DFT results

Ba2CoF6 (I4/mmm); r2SCAN+U; elastic constant (C11): 133 GPa; elastic constant (C12): 35.0 GPa; elastic constant (C13): 49.2 GPa; elastic constant (C33): 78.9 GPa; elastic constant (C44): 32.3 GPa; elastic constant (C66): 23.8 GPa
FeMgBi2O6 (R3); r2SCAN+U; elastic constant (C15): 1.6 GPa